Q: What does HSE06 give for Ga_Al defect near the interface between amorphous Al2O3 and the amorphous InGa3Zn2O8 beneath it (interface 1, depth 0.8 Å into a-Al2O3, 6 oxygen neighbors) (remark: one site in one model)?
A: The net spin moment, q = 0 is 0.00 Bohr magnetons, the d_min of the Ga atom (bond to O, q = 0) is 1.903 angstrom and the IAO charge on the gallium atom (q = 0) is 1.15 e.

Task: estimate the HSE06 result for V_O near the a-La2O3/a-HfO2 interface (interface 2, depth 4.1 Å into a-HfO2, 3 hafnium neighbors) (remark: one site in one model).
Answer: net spin moment, q = -2 0.00 Bohr magnetons and shortest Hf-Hf distance across the vacancy in charge state -2 3.14 angstrom

Q: What does HSE06 give for C on Si's site with added F near the interface of nitrided SiO2 on the polar faces of 4H-SiC (d = 0.7 Å into 4H-SiC, interface 1, 4H-SiC (0001) (Si face)/nitrided SiO2) (remark: one site in one model)?
A: The net spin moment, q = +2 is 1 Bohr magnetons and the largest local magnetic moment by Hirshfeld analysis, on Si, charge state +2 is 0.41 Bohr magnetons.

Task: estimate the RPBE-D3(0) on r2SCAN+rVV10 geometries result for one H2S molecule on suspended monolayer 1H-MoS2 with a vacancy of one Mo atom and all six S atoms bonded to it (dissociative chemisorption state) (remark: one such state, which may not be the lowest).
Answer: total m_spin 2 Bohr magnetons, largest absolute site moment pointing against the main moment, in its PAW sphere 0.26 Bohr magnetons and maximum atomic magnetic moment, absolute value integrated over the PAW sphere 0.52 Bohr magnetons

Q: What does HSE06 give for a Ga vacancy with added 2 H near the interface of Al2O3 on GaN(0001) (3.4 Å into the GaN from interface 1, the Ga face, (0001), of GaN against Al2O3) (remark: one site in one model)?
A: The net spin moment, q = 0 is 1 Bohr magnetons and the largest local magnetic moment by Hirshfeld analysis, on N, charge state 0 is 0.74 Bohr magnetons.

Q: What does HSE06 give for a vacant Ge site near the boundary between GeO2 and a Ge(001) substrate (8.4 Å from interface 2 into the Ge, bonded to 4 Ge atoms) (remark: one site in one model)?
A: The net spin moment, q = -3 is 1 Bohr magnetons, the shortest Ge-Ge distance across the vacancy in charge state -3 is 3.01 angstrom and the largest local magnetic moment by Hirshfeld analysis, on Ge, charge state -3 is 0.17 Bohr magnetons.

Task: estimate the HSE06 result for the oxygen-vacancy–nitrogen complex near the interface of a-SiO2-capped β-Ga2O3(-201) (1.0 Å from interface 1 on the β-Ga2O3 side) (remark: one site in one model).
Answer: net spin moment, q = +3 2 Bohr magnetons, d_min of the N atom (bond to O, q = +3) 1.215 angstrom, IAO charge on the nitrogen atom (q = +3) -0.21 e and largest local magnetic moment by Hirshfeld analysis, on O, charge state +3 0.94 Bohr magnetons

Task: estimate the HSE06 result for V_O near the a-ZrO2/a-SiO2 interface (interface 2, depth 4.0 Å into a-ZrO2, 3 zirconium neighbors) (remark: one site in one model).
Answer: net spin moment, q = -1 1 Bohr magnetons, shortest Zr-Zr distance across the vacancy in charge state -1 3.08 angstrom and largest local magnetic moment by Hirshfeld analysis, on Zr, charge state -1 0.45 Bohr magnetons

Task: estimate the HSE06 result for a Ga vacancy near the interface between Al2O3 and In0.5Ga0.5As(110) (1.0 Å into the In0.5Ga0.5As from interface 1, the upper (110) face of In0.5Ga0.5As against Al2O3, site bonded to 3 As + 1 O) (remark: one site in one model).
Answer: net spin moment, q = 0 1 Bohr magnetons, minimum cross-vacancy O-As distance, q = 0 3.17 angstrom and largest local magnetic moment by Hirshfeld analysis, on As, charge state 0 0.73 Bohr magnetons

Task: estimate the HSE06 result for a vacancy on the Si site near the interface of HfO2/SiO2 on Si0.75Ge0.25(001) pseudomorphic to Si (interface 4 (lower Si0.75Ge0.25 (001) vs SiO2), 1.6 Å into Si0.75Ge0.25, site with 4 Si bonds) (remark: one site in one model; the defect moves or rebonds away from this site).
Answer: net spin moment, q = +2 0.00 Bohr magnetons and shortest Si-Si distance across the vacancy in charge state +2 2.98 angstrom

Q: What does HSE06 give for N substituting for O near the SiO2/GaN interfaces on both polar faces (a-SiO2/GaN(000-1) N-face, interface 2, 2.6 Å into the a-SiO2, site bonded to 2 Si) (remark: one site in one model)?
A: The net spin moment, q = +2 is 1 Bohr magnetons, the d_min of the N atom (bond to O, q = +2) is 1.314 angstrom, the IAO charge on the nitrogen atom (q = +2) is -0.25 e and the largest local magnetic moment by Hirshfeld analysis, on N, charge state +2 is 0.58 Bohr magnetons.

Q: What does HSE06 give for substitutional P at the N site in a freestanding β-ZrNCl monolayer (remark: such sites, shapes and spins missed their lab check)?
A: The μ_spin, net, at charge +2 is 0.0 Bohr magnetons, the shortest P–N interatomic distance at charge +2 is 1.76 angstrom, the Bader charge of the P atom in charge state +2 is -0.33 e, the μ_spin, net, at charge +1 is 1 Bohr magnetons, the shortest P–Zr interatomic distance at charge +1 is 2.43 angstrom and the Bader charge of the P atom in charge state +1 is -0.94 e.

Task: estimate the HSE06 result for interstitial O near the interface of SiO2 on Si(110) (1.7 Å into the Si from interface 1, bonded to 2 Si at charge 0, bonded to 2 Si at charge -2) (remark: one site in one model; the defect moves or rebonds away from this site).
Answer: net spin moment, q = 0 0.00 Bohr magnetons, d_min of the O atom (bond to Si, q = 0) 1.623 angstrom and IAO charge on the oxygen atom (q = 0) -0.91 e

Task: estimate the HSE06 result for an O vacancy with added NH near the interface of orthorhombic HfO2(100) on amorphous SiO2 (0.3 Å into the orthorhombic HfO2 from interface 1) (remark: one site in one model).
Answer: net spin moment, q = +1 1 Bohr magnetons and largest local magnetic moment by Hirshfeld analysis, on O, charge state +1 0.56 Bohr magnetons

Task: estimate the HSE06 result for Au replacing one Si atom near the interface of the Si4O5N2/Si(001) stack after H addition (d_int = 3.4 Å (in Si, from interface #1)) (remark: one site in one model).
Answer: net spin moment, q = -1 1 Bohr magnetons and largest local magnetic moment by Hirshfeld analysis, on Au, charge state -1 0.23 Bohr magnetons

Task: estimate the HSE06 result for In_Hf defect near the interface between amorphous HfO2 and the amorphous InGaZn4O7 beneath it (interface 2, depth 2.0 Å into a-HfO2, 8 oxygen neighbors) (remark: one site in one model).
Answer: net spin moment, q = -1 0.00 Bohr magnetons, d_min of the In atom (bond to O, q = -1) 2.082 angstrom and IAO charge on the indium atom (q = -1) 1.13 e

Q: What does HSE06 give for V_In near the interface of coherently strained In0.5Ga0.5As on InP(001) (6.7 Å deep in InP, measured from interface 1, 4-fold coordinated by P) (remark: one site in one model; the defect moves or rebonds away from this site)?
A: The net spin moment, q = 0 is 1 Bohr magnetons, the shortest P-P distance across the vacancy in charge state 0 is 2.25 angstrom and the largest local magnetic moment by Hirshfeld analysis, on In, charge state 0 is 0.23 Bohr magnetons.

Task: estimate the HSE06 result for interstitial H near the interface of amorphous ZrO2 on amorphous Al2O3 (0.3 Å into the amorphous Al2O3 from interface 2, bonded to 1 O at charge +1, bonded to 2 Zr at charge -1) (remark: one site in one model).
Answer: net spin moment, q = +1 0.00 Bohr magnetons, d_min of the H atom (bond to O, q = +1) 0.964 angstrom and IAO charge on the hydrogen atom (q = +1) 0.38 e

Task: estimate the HSE06+D3(BJ) result for an O vacancy near the interface of amorphous Al2O3 on monolayer WSe2 (interface 1, depth 5.8 Å into a-Al2O3, 4 aluminum neighbors) (remark: one site in one model).
Answer: net spin moment, q = 0 0.00 Bohr magnetons and shortest Al-Al distance across the vacancy in charge state 0 2.71 angstrom

Task: estimate the HSE06 result for a V_As–N complex near the interface of Al2O3 with As-terminated GaAs(001) (0.7 Å below the upper Al2O3/As-terminated GaAs(001) interface (interface 1), in the GaAs) (remark: one site in one model).
Answer: net spin moment, q = 0 0.00 Bohr magnetons, d_min of the N atom (bond to Al, q = 0) 1.833 angstrom and IAO charge on the nitrogen atom (q = 0) -1.03 e

Q: What does HSE06 give for C occupying one Si site near the interface between (0001)-oriented 4H-SiC and its Al2O3 overlayer (5.9 Å inside 4H-SiC from interface 1, where its Si face (0001) meets Al2O3, site bonded to 4 C) (remark: one site in one model)?
A: The net spin moment, q = 0 is 0.00 Bohr magnetons, the d(C–C), shortest bond of the C atom, q = 0 is 1.652 angstrom and the IAO charge on the carbon atom (q = 0) is 0.10 e.

Task: estimate the HSE06 result for C_O-H complex near the a-HfO2/a-InGa3Zn2O8 interface (distance from interface 2 into the amorphous InGa3Zn2O8: 6.8 Å) (remark: one site in one model).
Answer: net spin moment, q = +2 1 Bohr magnetons and largest local magnetic moment by Hirshfeld analysis, on C, charge state +2 0.33 Bohr magnetons

Task: estimate the HSE06 result for a V_O + NH complex near the a-SiO2/a-InGaZnO4 interface (distance from interface 1 into the amorphous InGaZnO4: 2.2 Å) (remark: one site in one model).
Answer: net spin moment, q = +2 0.00 Bohr magnetons

Q: What does HSE06 give for a gallium dangling bond back-bonded to three N atoms with an O atom added, near the interface of SiO2 on the polar faces of Al0.25Ga0.75N (site in Al0.25Ga0.75N, distance to interface 1 = 0.6 Å, Al0.25Ga0.75N(0001) metal face next to SiO2) (remark: one site in one model; the passivant also bonds to other atoms)?
A: The net spin moment, q = 0 is 1 Bohr magnetons, the d_min of the O atom (bond to Al, q = 0) is 1.886 angstrom, the IAO charge on the oxygen atom (q = 0) is -0.57 e and the largest local magnetic moment by Hirshfeld analysis, on O, charge state 0 is 0.62 Bohr magnetons.

Q: What does HSE06 give for Hf on Si's site near the interface of HfO2 on Si(001) (0.4 Å into the amorphous HfO2 from interface 2, the lower (001) face of Si against HfO2, at a site bonded to 2 O + 2 Si) (remark: one site in one model)?
A: The net spin moment, q = 0 is 0.00 Bohr magnetons, the d_min of the Hf atom (bond to O, q = 0) is 1.846 angstrom and the IAO charge on the hafnium atom (q = 0) is 1.35 e.

Task: estimate the HSE06+D3(BJ) result for an O dangling bond (backed by two Hf) with Cl in place of the O near the interface of amorphous HfO2 on monolayer WS2 (distance from interface 1 into the amorphous HfO2: 1.2 Å) (remark: one site in one model).
Answer: net spin moment, q = 0 0.00 Bohr magnetons, d_min of the Cl atom (bond to Hf, q = 0) 2.511 angstrom and IAO charge on the chlorine atom (q = 0) -0.33 e